Simulation summary

Task: estimate the r2SCAN+rVV10 result for rhombohedral BaSrCuSi in R3m.
Answer: closest Cu–Si contact distance 2.46 angstrom, closest Sr–Cu contact distance 3.19 angstrom and closest Ba–Si contact distance 3.32 angstrom

Task: estimate the r2SCAN+rVV10 result for alpha-Po.
Answer: shortest Po–Po distance 3.32 angstrom

Task: estimate the r2SCAN result for LaPdAs in P63/mmc.
Answer: closest Pd–As contact distance 2.54 angstrom and closest La–Pd contact distance 3.24 angstrom

Task: estimate the r2SCAN result for CaGa4O7 in C2/c.
Answer: closest Ga–O contact distance 1.80 angstrom and closest Ca–O contact distance 2.31 angstrom

Q: What does r2SCAN+U give for Fe2GeO4 in I41/a?
A: The closest Ge–O contact distance is 1.78 angstrom and the closest Fe–O contact distance is 2.11 angstrom.

Q: What does r2SCAN give for triclinic Na$_6$Be$_8$O$_{11}$ in P-1?
A: The closest Be–O contact distance is 1.53 angstrom and the closest Na–O contact distance is 2.28 angstrom.

Task: estimate the r2SCAN result for hexagonal Ni$_2$Ta$_9$S$_6$ in P-62m.
Answer: closest Ta–S contact distance 2.39 angstrom and closest Ni–Ta contact distance 2.49 angstrom

Q: What does r2SCAN+rVV10 give for In7GaP8 in F-43m?
A: The closest Ga–P contact distance is 2.41 angstrom and the closest In–P contact distance is 2.52 angstrom.

Q: What does r2SCAN+U give for α-FeSO4 in Cmcm?
A: The closest S–O contact distance is 1.46 angstrom and the closest Fe–O contact distance is 2.04 angstrom.

Q: What does r2SCAN+rVV10 give for tetragonal CsMnAs in P4/nmm?
A: The closest Mn–As contact distance is 2.60 angstrom and the closest Cs–As contact distance is 3.54 angstrom.

Task: estimate the r2SCAN result for monoclinic Cu$_2$SnS$_3$ in Cc.
Answer: closest Cu–S contact distance 2.29 angstrom and closest Sn–S contact distance 2.41 angstrom

Task: estimate the r2SCAN+rVV10 result for CdTe.
Answer: closest Cd–Te contact distance 2.82 angstrom

Task: estimate the r2SCAN result for Ba8HfTi7O24 in I4mm.
Answer: closest Ti–O contact distance 1.81 angstrom, closest Hf–O contact distance 2.03 angstrom and closest Ba–O contact distance 2.78 angstrom

Q: What does r2SCAN give for triclinic ZnMoO$_4$ in P-1?
A: The closest Mo–O contact distance is 1.73 angstrom and the closest Zn–O contact distance is 1.94 angstrom.

Task: estimate the r2SCAN result for orthorhombic TiV$_2$C$_2$ in Immm.
Answer: closest V–C contact distance 2.01 angstrom and closest Ti–C contact distance 2.13 angstrom

Task: estimate the r2SCAN result for Hf$_2$AlC MAX phase.
Answer: closest Hf–C contact distance 2.26 angstrom and closest Hf–Al contact distance 3.00 angstrom

Q: What does r2SCAN+rVV10 give for trigonal Na$_2$Pd(OH)$_6$ in P-3?
A: The closest O–H contact distance is 0.98 angstrom, the closest Pd–O contact distance is 2.01 angstrom and the closest Na–O contact distance is 2.31 angstrom.

Q: What does r2SCAN give for α-WO$_3$ in P4/ncc?
A: The closest W–O contact distance is 1.74 angstrom.

Q: What does r2SCAN give for cubic Sr$_2$AlSbO$_6$ in Fm-3m?
A: The closest Al–O contact distance is 1.91 angstrom, the closest Sb–O contact distance is 1.97 angstrom and the closest Sr–O contact distance is 2.75 angstrom.

Task: estimate the r2SCAN+rVV10 result for cubic AgCr$_2$Te$_4$ in Fd-3m.
Answer: closest Ag–Te contact distance 2.71 angstrom and closest Cr–Te contact distance 2.73 angstrom

Q: What does r2SCAN+rVV10 give for Ba2P2S6 in P21/c?
A: The closest P–S contact distance is 2.02 angstrom and the closest Ba–S contact distance is 3.22 angstrom.

Q: What does r2SCAN+rVV10 give for rhombohedral Sr$_2$RuGa in R3m?
A: The closest Ru–Ga contact distance is 2.46 angstrom, the closest Sr–Ru contact distance is 3.23 angstrom and the closest Sr–Ga contact distance is 3.24 angstrom.

Task: estimate the r2SCAN+rVV10 result for rhombohedral BaLaRh in R-3m.
Answer: closest La–Rh contact distance 2.79 angstrom and closest Ba–Rh contact distance 3.12 angstrom

Task: estimate the r2SCAN result for rhombohedral barium yttrium manganese oxide Ba4YMn3O12 in R-3m.
Answer: closest Mn–O contact distance 1.81 angstrom, closest Y–O contact distance 2.20 angstrom and closest Ba–O contact distance 2.81 angstrom